DFT results

- orthorhombic Hf$_2$NbIn (Cmcm): HSE06 enthalpy of formation -0.14 eV/atom
- tetragonal V$_3$Nb$_5$ (P4/mmm): PET-OMat-S (machine-learned potential) enthalpy of formation 0.06 eV/atom
- Ga2As2Se3Te3 (P2/m): HSE06+D3(BJ) enthalpy of formation -0.19 eV/atom
- monoclinic Cu$_4$MnTe$_3$Se (Cm): SOGGA11 (remark: doubtful: it includes the strain energy of another functional's geometry) enthalpy of formation -0.17 eV/atom
- orthorhombic CaFeN$_3$ (Cmcm): RPA@r2SCAN enthalpy of formation -0.19 eV/atom
- cubic TaPt$_7$ (Fm$\bar{3}$m): r2SCAN enthalpy of formation -0.34 eV/atom
- orthorhombic Hg$_2$AgSb (Amm2): r2SCAN (remark: doubtful) enthalpy of formation 0.10 eV/atom
- cubic Zr$_6$AlSnC$_2$ (Fm$\bar{3}$m): r2SCAN enthalpy of formation -0.65 eV/atom
- cubic TiIrCoCu (F$\bar{4}$3m): vdW-DF2 (remark: doubtful: it includes the strain energy of another functional's geometry) enthalpy of formation -0.23 eV/atom
- trigonal AcAgTeO$_6$ (P312): r2SCAN enthalpy of formation -1.62 eV/atom
- tetragonal Sc$_5$RhPt$_4$ (P4/mmm): LDA (remark: doubtful: it includes the strain energy of another functional's geometry) enthalpy of formation -1.16 eV/atom
- Ti2Ir (Fd-3m): LDA (remark: doubtful: it includes the strain energy of another functional's geometry) enthalpy of formation -0.61 eV/atom
- monoclinic Zr$_6$SiGe$_5$ (C2): r2SCAN enthalpy of formation -0.88 eV/atom
- SnSHCl (R3m): RPA@r2SCAN enthalpy of formation -0.01 eV/atom
- orthorhombic Co$_6$Ge$_5$Al (Cmmm): r2SCAN+rVV10 (remark: doubtful: it includes the strain energy of another functional's geometry) enthalpy of formation -0.06 eV/atom
- tetragonal HfTaGe (I4/mmm): SCAN+rVV10 (remark: doubtful: it includes the strain energy of another functional's geometry) enthalpy of formation -0.65 eV/atom